orthorhombic CoNi3Al2 (Pmmm), spins up-up-down; r2SCAN meta-GGA; magnetic moment 0.13 μ_B/atom
rock-salt InAs (Fm-3m), on the lattice of InP; r2SCAN meta-GGA; density of states within about 0.2 eV of the Fermi energy 0.472 states/eV per atom; Fermi-surface average of vF 8.505 10⁵ m/s; GH 42.39 GPa; Young's modulus (Voigt–Reuss–Hill average) 113.2 GPa; elastic tensor component C11 232.4 GPa; elastic tensor component C12 55.74 GPa [experiment: unstrained InAs (F-43m): Young's modulus = 76 GPa (polycrystal); unstrained InAs (zincblende, F-43m): shear modulus = 31.4 GPa (isotropic polycrystal average)]
trigonal Ti2MnF9 (P-3m1); CHGNet 0.3.0 (machine-learned potential) (remark: without LO-TO splitting); ω_max(Γ) 605 cm⁻¹
hexagonal NbVPd6 (P-6m2); MACE-MPA-0 (machine-learned potential); elastic tensor component C44 45.06 GPa; Hill-averaged Poisson ratio 0.330; polycrystalline longitudinal elastic wave velocity vl 5.020 km s⁻¹; vt (polycrystal) 2.527 km s⁻¹; θD from elastic constants 339.4 K
tetragonal FePd4Ni4 (I4/mmm), +3% biaxial strain in the (110) plane, other dimensions held; BEEF-vdW; magnetic moment 0.80 μ_B/atom
hexagonal Nb3Co3Ge2Si (P-62m); PET-OMat-S (machine-learned potential); bulk elastic modulus 188 GPa
trigonal Hf3TiBi2As2 (P3m1); PET-OMAD-S (machine-learned potential); bulk elastic modulus 106 GPa
cubic calcium fluoride; HSE06 hybrid DFT; cell parameter a 5.468 Å; D_calc 3.172 g/cm^3; ⟨dNN⟩ 2.368 Å; smallest first-neighbour distance of calcium 2.368 Å; longest Ca bond length in the first coordination shell 2.368 Å [experiment: a = 5.46 Å (cubic), density = 3.18 g/cm³ (cubic, 293 K)]
Mg2Ti2Ir2InAl (P-4m2), -0.5% biaxial strain in the (001) plane; WC; hole effective mass mh* harmonically averaged over directions 0.688 m0
Na3Ca3Sb2Bi (P-62m); rVV10+U+SOC; electron effective mass 0.11 m0
tetragonal Sc2CrPt9 (P4/mmm); AM05+SOC; magnetic moment 0.19 μ_B/atom
orthorhombic HfNb2P (Cmcm); GGA-PBEsol; E_form -0.83 eV/atom
rhombohedral HgZn4Te5 (R3m); r2SCAN meta-GGA; calculated minimum direct energy gap 0.862 eV
rhombohedral LiSc2BiO6 (R3), -0.75% biaxial strain in the (0001) plane; GGA-PBEsol; cell volume per atom 11.8 Å³ per atom
tetragonal LaFeSnN (P4/nmm), spins alternating (110) planes; HSE06 hybrid DFT; calculated Eg 0.00 eV
MnCo2Pt8 (C2/m), -2% biaxial strain in the (100) plane; GGA-PBEsol; longest Mn bond length in the first coordination shell 2.754 Å; strain along the (100) plane normal 2.413 %